## Fr2LiTlF6 (Fm-3m)
DFT (r2SCAN) results
E_form: -2.62 eV/atom

## Ba₁₂Pt₂Ag₅ (C2/m, monoclinic)
DFT (r2SCAN) results
E_form: -0.33 eV/atom